First-principles data

compound; functional; remark; result
lone Zn adatom at a step of Cu(100) whose edge runs along a close-packed row; RPBE; the same calculation in r2SCAN+rVV10 missed its lab check on barriers; "E_d on the upper terrace (hop mechanism) 0.264 eV; activation energy for adatom hopping along the foot of the step 0.226 eV; step-down diffusion barrier via the hopping mechanism, relative to the upper-edge site 0.277 eV; E_ES (hopping), descent saddle relative to terrace saddle 0.079 eV; exchange barrier for interlayer transport down the step, measured from the upper-edge site 0.533 eV; excess energy of the exchange-descent transition state over the terrace-diffusion transition state 0.335 eV"
a single Ru adatom at a close-packed step of V(110); RPBE; the same calculation in r2SCAN+rVV10 missed its lab check on barriers; "E_d on the upper terrace (hop mechanism) 0.327 eV; activation energy for adatom hopping along the foot of the step 0.361 eV; E_ES (hopping), descent saddle relative to terrace saddle 1.358 eV; excess energy of the exchange-descent transition state over the terrace-diffusion transition state 0.171 eV"
a single Pt adatom at an A step (with a square microfacet) of Ir(111); DFT-PBEsol; the same calculation in r2SCAN+rVV10 missed its lab check on barriers; "E_d on the upper terrace (hop mechanism) 0.283 eV; activation energy for adatom hopping along the foot of the step 0.912 eV; step-down diffusion barrier via the hopping mechanism, relative to the upper-edge site 0.390 eV; E_ES (hopping), descent saddle relative to terrace saddle -0.154 eV; exchange barrier for interlayer transport down the step, measured from the upper-edge site 0.820 eV; excess energy of the exchange-descent transition state over the terrace-diffusion transition state 0.276 eV"
a single Bi adatom at a close-packed step of Al(100); RPBE; the same calculation in r2SCAN+rVV10 missed its lab check on barriers; "E_d on the upper terrace (hop mechanism) 0.539 eV; activation energy for adatom hopping along the foot of the step 0.329 eV; step-down diffusion barrier via the hopping mechanism, relative to the upper-edge site 0.737 eV; E_ES (hopping), descent saddle relative to terrace saddle 0.182 eV; exchange barrier for interlayer transport down the step, measured from the upper-edge site 0.961 eV; excess energy of the exchange-descent transition state over the terrace-diffusion transition state 0.406 eV"
isolated Ag adatom at the B-type step (triangular microfacet) on Mg(0001); r²SCAN+rVV10; "this method missed its lab check on barriers; the adatom is metastable, as it's lower once it enters or rearranges the surface"; "E_d on the upper terrace (hop mechanism) 0.034 eV; activation energy for adatom hopping along the foot of the step 0.257 eV; step-down diffusion barrier via the hopping mechanism, relative to the upper-edge site 0.305 eV; E_ES (hopping), descent saddle relative to terrace saddle 0.177 eV; exchange barrier for interlayer transport down the step, measured from the upper-edge site 0.012 eV; excess energy of the exchange-descent transition state over the terrace-diffusion transition state -0.116 eV"
isolated Mn adatom at the B-type step (triangular microfacet) on Re(0001); DFT-PBEsol; the same calculation in r2SCAN+rVV10 missed its lab check on barriers; "E_d on the upper terrace (hop mechanism) 0.081 eV; activation energy for adatom hopping along the foot of the step 0.180 eV; step-down diffusion barrier via the hopping mechanism, relative to the upper-edge site 0.436 eV; E_ES (hopping), descent saddle relative to terrace saddle 0.556 eV"
one Zn adatom at the A step of Ni(111), the step with a square microfacet; r²SCAN+rVV10; this method missed its lab check on barriers; "E_d on the upper terrace (hop mechanism) 0.056 eV; activation energy for adatom hopping along the foot of the step 0.317 eV; step-down diffusion barrier via the hopping mechanism, relative to the upper-edge site 0.287 eV; E_ES (hopping), descent saddle relative to terrace saddle 0.288 eV; exchange barrier for interlayer transport down the step, measured from the upper-edge site 0.601 eV; excess energy of the exchange-descent transition state over the terrace-diffusion transition state 0.601 eV"
one Sb adatom at the A step of Co(0001), the step with a square microfacet; r²SCAN+rVV10; this method missed its lab check on barriers; "E_d on the upper terrace (hop mechanism) 0.050 eV; activation energy for adatom hopping along the foot of the step 0.338 eV; step-down diffusion barrier via the hopping mechanism, relative to the upper-edge site 0.751 eV; E_ES (hopping), descent saddle relative to terrace saddle 0.650 eV; exchange barrier for interlayer transport down the step, measured from the upper-edge site 0.243 eV; excess energy of the exchange-descent transition state over the terrace-diffusion transition state 0.142 eV"
a single Pt adatom at a close-packed step of Nb(110); RPBE; "the same calculation in r2SCAN+rVV10 missed its lab check on barriers; the slab's magnetism may be an artefact"; "E_d on the upper terrace (hop mechanism) 0.511 eV; activation energy for adatom hopping along the foot of the step 0.503 eV; step-down diffusion barrier via the hopping mechanism, relative to the upper-edge site 0.906 eV; E_ES (hopping), descent saddle relative to terrace saddle 0.523 eV; exchange barrier for interlayer transport down the step, measured from the upper-edge site 0.737 eV; excess energy of the exchange-descent transition state over the terrace-diffusion transition state 0.353 eV"
one Au adatom at the A step of Os(0001), the step with a square microfacet; r²SCAN+rVV10; this method missed its lab check on barriers; "E_d on the upper terrace (hop mechanism) 0.146 eV; activation energy for adatom hopping along the foot of the step 0.517 eV; step-down diffusion barrier via the hopping mechanism, relative to the upper-edge site 0.121 eV; E_ES (hopping), descent saddle relative to terrace saddle -0.213 eV"
isolated Mg adatom at the B-type step (triangular microfacet) on Pd(111); r²SCAN+rVV10; "this method missed its lab check on barriers; the slab's magnetism may be an artefact"; "E_d on the upper terrace (hop mechanism) 0.099 eV; activation energy for adatom hopping along the foot of the step 0.255 eV; step-down diffusion barrier via the hopping mechanism, relative to the upper-edge site 0.613 eV; E_ES (hopping), descent saddle relative to terrace saddle 0.607 eV; exchange barrier for interlayer transport down the step, measured from the upper-edge site 0.313 eV; excess energy of the exchange-descent transition state over the terrace-diffusion transition state 0.307 eV"
isolated Bi adatom at the B-type step (triangular microfacet) on Au(111); RPBE; the same calculation in r2SCAN+rVV10 missed its lab check on barriers; "E_d on the upper terrace (hop mechanism) 0.086 eV; activation energy for adatom hopping along the foot of the step 0.352 eV; step-down diffusion barrier via the hopping mechanism, relative to the upper-edge site 0.576 eV; E_ES (hopping), descent saddle relative to terrace saddle 0.337 eV; exchange barrier for interlayer transport down the step, measured from the upper-edge site 0.186 eV; excess energy of the exchange-descent transition state over the terrace-diffusion transition state -0.053 eV"